DFT results

According to HSE06 (partly with r2SCAN force constants) + T-matrix and Boltzmann transport, Ga on Si's site in diamond cubic Si (Fd-3m) (charge -1, no free-carrier scattering, 1e20 defects/cm³) (remark: the same calculation in r2SCAN missed its lab check on dopants that give free carriers) has a reduction of the lattice thermal conductivity at 300 K of 42 % and an added thermal resistivity at 300 K of 4.1 m K/kW.
At the ωB97M-V//ωB97X-D3(BJ) level, the gas-phase dissociation C5F10O⁺ → i-C3F7 + CF3CO⁺ (parent molecule: perfluoro(3-methyl-2-butanone)) (remark: not checked against measurements) shows a dissociation energy at 0 K of 0.69 eV.
According to DFT-HSE06, a Si dangling bond (backed by three Si, a model of the Pb1 centre) with added F near the interface of nitrided-SiO2/Si(001) (d_int = 0.6 Å (in Si, from interface #2)) (remark: one site in one model; shallow levels aren't counted; a lower structure may be missing) has a stable charge across the gap of Si of 0.00 e.
At the optB88-vdW//rev-vdW-DF2 level, Ru(CH3C(O)CHC(CH2)O) on the Ru(0001) surface (remark: the same calculation in rev-vdW-DF2 missed its lab check) shows a formation energy (against Ru(s), CH4(g), H2O(g) and H2(g)) of 4.81 eV.
At the r2SCAN + T-matrix and Boltzmann transport level, an interstitial Mg atom (Mg_i) in wurtzite aluminum nitride (q = +2, w/o free-carrier scattering, directional avg.) (remark: this method missed its lab check on dopants that give free carriers; the defect's scattering is probably a little low) shows a lattice thermal conductivity at 300 K (1e17 defects/cm³) of 344 W/(m K), a lattice thermal conductivity at 300 K (1e18 defects/cm³) of 339 W/(m K), a lattice thermal conductivity at 300 K (1e19 defects/cm³) of 302 W/(m K), a lattice thermal conductivity at 300 K (1e20 defects/cm³) of 185 W/(m K) and a lattice thermal conductivity at 300 K (1e21 defects/cm³) of 76.6 W/(m K).
At the DFT-HSE06 level, H interstitial defect in amorphous InGaZnO4 (site average) (remark: a learned potential made the glass; not checked against measurements; leaves out levels buried in the valence band, so may be too shallow; some of its traps are shallow in r2SCAN, and may ionise in a larger cell) shows a filled Kohn-Sham defect level relative to the conduction band minimum (charge -1, as a hydroxyl beside two trapped electrons) of -0.89 eV.
According to transition-state theory on optB88-vdW//r2SCAN+rVV10, the reaction C2F3O* → CF3* + CO* at a full inhibitor layer of CF3COOH (bound by CF3COOH → C2OF3* + O* + ½ H2; 3.9 per nm²) on bare molybdenum(110) (slab cell with a surface area of 1.54 nm²) (remark: r2SCAN+rVV10 missed its lab check on layers' densities and losses) has a Arrhenius activation energy of the forward reaction (250 °C) of 1.77 eV, a log10 of the rate constant of the forward reaction in s⁻¹ (250 °C) of -3.9 and a log10 of the forward rate per site in s⁻¹, ignoring the reverse reaction (250 °C) of -3.9.
At the B2GP-PLYP-D3(BJ)//ωB97X-D3(BJ) level, dissociative electron ionisation of an isolated NiClBr molecule giving neutral NiCl, Br⁺ and 2 outgoing electrons (remark: not checked against measurements; spin-contaminated; an electronic state is unsure) shows a thermochemical threshold energy at 0 K of 15.40 eV.
At the rev-vdW-DF2 level, a single Ru adatom on monolayer h-BN (adsorbed without reacting with the surface) (remark: the same calculation in r2SCAN+rVV10 missed its lab check) shows a binding energy against the free atom (positive if bound) of 1.19 eV.
At the optB88-vdW//rev-vdW-DF2 level, splitting of C2H5* into CH3* + CH2* on the mixed aluminum/iridium-terminated IrAl(110) surface (remark: the same calculation in rev-vdW-DF2 missed its lab check) shows an activation barrier from the adsorbed reactant of 1.66 eV.
According to LDA on PBEsol geometries, randomly placed Sc atoms on Al sites in Al3Sc (Pm-3m) (2.9 per 100 lattice sites, or 4% of the Al sites) has a density of states at the Fermi level of 0.42 states/(eV atom).
According to transition-state theory on HSE06-D3(BJ)//r2SCAN+rVV10, the reaction [C4H12NSi]* + Mo(PhEt)2 → [C4H12NSi]Mo(PhEt)* + PhEt (Mo(PhEt)2 = bis(ethylbenzene)molybdenum) at a full inhibitor layer of bis(dimethylamino)dimethylsilane (bound by SiMe2(NMe2)2 + H* → SiC4H12N* + C2H7N; 2.1 per nm²), less one molecule per cell, on amorphous SiO2 with 4.1 OH per nm² (1.45 nm² cell, gas at 10 Pa) (remark: not checked against measurements; a lower path may exist; from a constrained structure, not a true saddle; one patch of a glass that a learned potential made; the reference layer relaxed to a lower form; the slab has a lower form; with estimated vibrations) has a log10 of the net rate per site in s⁻¹, ignoring competing reactions (150 °C) of -24.0, a log10 of the net rate per site in s⁻¹, ignoring competing reactions (250 °C) of -19.7 and a log10 of the net rate per site in s⁻¹, ignoring competing reactions (350 °C) of -16.8.
At the ωB97M(2)//PBE0-D3(BJ) level, the gas-phase reaction PBr3 + H2O → PBr2(OH) + HBr (remark: not checked against measurements) shows a reaction enthalpy at 298 K of -16.2 kJ/mol.
At the transition-state theory on rev-vdW-DF2//r2SCAN+rVV10 level, MoOF4 adsorbed on amorphous HfO2 surface with an OH density of 6.7 nm⁻² (1.19 nm² slab cell, gas phase at 10 Pa) (remark: not checked against measurements; includes a rearrangement of the surface; one patch of a glass that a learned potential made; the adsorbed molecule has a nearly broken bond) shows a log10 of the equilibrium fractional coverage by the intact molecule, ignoring reactions (250 °C) of 0.0.
At the r2SCAN+rVV10//rev-vdW-DF2 level, the reaction 5 Al(C2H5)3(g) + TiI4(g) → TiAl(s) + 4 Al(C2H5)2I(g) + 7/2 C2H4(g) + 7/2 C2H6(g) (remark: this method missed its lab check, putting depositions too far uphill) shows an electronic reaction energy of -0.19 eV, a reaction free energy with each gas at 1 bar (200 °C) of -3.40 eV, a reaction free energy with each gas at 1 bar (300 °C) of -4.04 eV and a reaction free energy with each gas at 1 bar (400 °C) of -4.66 eV.
According to ωB97X-D3(BJ), the gas-phase reaction H2O + cyclo[OSiH2OSiH2] → HOSiH2OSiH2OH (second reactant: a molecular model of a siloxane ring of two Si; surface modeled: silica) has a reaction entropy at 298 K and 1 bar of -106.0 J/(mol K) and a zero-point contribution to the reaction enthalpy of 8.0 kJ/mol.
According to ωB97X-D3(BJ), the precursor complex in the gas-phase ligand metathesis of MoF6 with Al(C2H5)3 giving Mo(C2H5)F5 and Al(C2H5)2F (S = 0) has a Mo-F distance (bond that the reaction breaks) of 1.86 Å, a Mo-F Mayer bond order (bond that the reaction breaks) of 0.75, a Al-C distance (bond that the reaction breaks) of 1.97 Å, a Al-C Mayer bond order (bond that the reaction breaks) of 1.03, a Mo-C distance (bond that the reaction forms) of 4.28 Å and a Mo-C Mayer bond order (bond that the reaction forms) of 0.00.
According to DFT-HSE06, Y3InC (Pm-3m) (r2SCAN structure) (remark: its Fermi surface is small, so slight doping could change this greatly) has a ballistic conductance per area (across the (001) plane) of 0.0315 ×10¹⁵ S/m², a ballistic conductance per area (across the (110) plane) of 0.0285 ×10¹⁵ S/m² and a ballistic conductance per area (across the (111) plane) of 0.0291 ×10¹⁵ S/m².
According to harmonic transition-state theory on r2SCAN+rVV10//rev-vdW-DF2, the reaction Mo((CH3)3CN)2(N(CH3)2)2* → Mo((CH3)3CN)(N(CH3)2)2* + (CH3)3CN* on Si-terminated Mo3Si(110) (remark: the same calculation in rev-vdW-DF2 missed its lab check on barriers; the barrier may be far too high, as the path may not begin at the reactant's lowest pose) has a log10 of the forward rate constant in s⁻¹ (200 °C) of -1.8, a log10 of the forward rate constant in s⁻¹ (300 °C) of 0.7, a log10 of the forward rate constant in s⁻¹ (400 °C) of 2.4, a log10 of the backward rate constant in s⁻¹ (300 °C, per site at unit coverages) of -7.2 and a log10 of the reaction probability per collision from the gas (300 °C) of 0.0.
According to B3LYP-D4/C-PCM with no outer waters, the aqueous [Ru(SO4)2(H2O)4]⁻ ion (octahedral, doublet, ligand bound by 2 sulfuryl O; ligand, in any protonation state: sulfate) has a O-H bond length of the most positive H of 0.973 Å, a zero-point energy of 365.5 kJ/mol and a coordination number of Ru of 6.
According to LAK on r2SCAN geometries, an O atom (bonded to 3 Ga; 2.72 Å from the defect) at interstitial H (charge -1; as a hydroxyl; nearest metals Ga at 2.3 Å, Zn at 2.3 Å, In at 2.6 Å, Ga at 2.8 Å and Ga at 3.0 Å) in amorphous phase of In-Ga-Zn-O with 1:2:1 cation stoichiometry (remark: such values missed their lab check; a learned potential made the glass; it may ionize in a larger cell; metals trap two of the electrons, and in HSE06 such forms are almost never as stable as charge +1) has a quadrupole coupling C_Q of ¹⁷O of 5.53 MHz.
At the LAK on r2SCAN geometries level, an In atom (neighbours O at 2.08, 2.08, 2.09 and 2.16 Å; nearest metal In at 3.17 Å; 2.12 Å from the defect) at an O vacancy (charge +1; the missing O was bonded to 3 In; nearest metals In at 1.9 Å, In at 2.1 Å, In at 2.2 Å, Zn at 3.5 Å and Zn at 3.6 Å) in a-In-Zn-O (cation ratio In:Zn = 2:1) (remark: a learned potential made the glass; the structure isn't a minimum in HSE06; it may ionize in a larger cell; this form is never the stable one in HSE06) shows a net s spin on the atom (in its PAW sphere) of 0.016 electrons, a net p spin on the atom (in its PAW sphere) of 0.011 electrons and a net d spin on the atom (in its PAW sphere) of 0.006 electrons.
According to HSE06//r2SCAN+rVV10, the reaction O(surface) + Br2(g) → 2 Br(surface) + 1/2 O2(g) on Br-substituted rutile TiO2(110) (initially bare, 2.6 O/nm² replaced, 2 Br per O) (A = 1.15 nm² per surface cell) (remark: not checked against measurements; a rebuilt layer, which a real surface needn't reach; sensitive to the slab's thickness) has a mean reaction energy (from zero up to this coverage) of 0.91 eV.
According to HSE06//r2SCAN+rVV10, the removal of one surface atom as InCl3(g) on InP(110) slab with 4.1 HCl per nm² adsorbed on its originally bare surface (A = 1.47 nm² per surface cell) (remark: not checked against measurements; an upper bound) has a removal energy (at the easiest site found, with any ligands taken from the surface) of 3.60 eV.
At the r2SCAN ΔSCF on HSE06 geometries level, an N atom (bonded to 1 H at 1.03 Å and 3 Si at 1.78 to 1.84 Å; bonded to the added H; 4.0 Å into the amorphous Si4O5N2 from the interface) at interstitial H (charge +1; 4.9 Å into the amorphous Si4O5N2 from the interface) in a stack of Si4O5N2 on Si(001) (remark: atoms' shifts narrowly missed their lab check; one small model of the interface) shows a core-level N 1s binding-energy shift (relative to the mean line inside the amorphous Si4O5N2 without the defect) of 3.26 eV.
According to RPBE on rescaled rev-vdW-DF2 geometries, the (112) slab of tetragonal MoSi2 with one Sc atom substituted at the Mo site 5.0 Å below its Si-terminated surface (remark: the same calculation in rev-vdW-DF2 missed its lab check on pure metals) has a substitution energy (Sc taken from solid Sc, Mo returned to solid Mo) of 1.50 eV.
According to r2SCAN+rVV10, the reaction Co(CO)3(NO) → Co(CO)2(NO)* + CO* on bare copper(111) (slab cell with a surface area of 0.88 nm²) has a Bader charge of the reacting Cu atom at the transition state of 0.10 e, a Bader charge of the reacting Co atom at the transition state of 0.68 e and a Bader charge of the reacting C atom at the transition state of 0.78 e.
According to ωB97X-D3(BJ), the encounter complex in the gas-phase protolytic reaction of WF6 with N2H4 yielding W(NH2NH)F5 and HF (S = 0) has an entropy at 298 K and 1 bar relative to the separated reactants of -160.1 J/(mol K) and a total Hirshfeld charge on the first reactant's atoms of -0.30 e.
At the DFT-HSE06 level, Y adatom on freestanding monolayer 1T-SnS2 (remark: such sites, shapes and spins missed their lab check) shows a height of the Y atom above the sheet's outer atomic plane (charge +1) of 0.98 Å, a Bader charge of the Y atom (charge +1) of 1.88 e, a net spin moment (charge -1) of 0.0 μB, a distance from the Y atom to its nearest neighbour, S (charge -1) of 2.50 Å, a height of the Y atom above the sheet's outer atomic plane (charge -1) of 0.91 Å and a Bader charge of the Y atom (charge -1) of 1.86 e.
According to r2SCAN+rVV10//rev-vdW-DF2, the (100) facet of RuSi (ruthenium monosilicide) (Pm-3m, #221) (outer planes as cut: Ru/Si/Ru/Si at depths of 0.0/1.5/2.9/4.4 Å) (remark: not checked against measurements) has a surface energy (at mid-range chemical potentials) of 3.44 J/m².
According to PBE0-D3(BJ), the gas-phase reaction InMe2(NEt2) → InMe(NEt2) + Me (remark: not checked against measurements) has a bond dissociation enthalpy at 298 K of 256.6 kJ/mol and a reaction entropy at 298 K and 1 bar of 156 J/(mol K).
According to r2SCAN-D4//ωB97X-D3(BJ), the gas-phase ion-pair formation e⁻ + Zn(OH)(Me-amd) → Zn(OH)⁻ + Me-amd⁺ (rearranged) + e⁻ (Me-amd: N,N'-dimethylacetamidinato) (remark: not checked against measurements) has a thermochemical threshold energy at 0 K of 10.22 eV.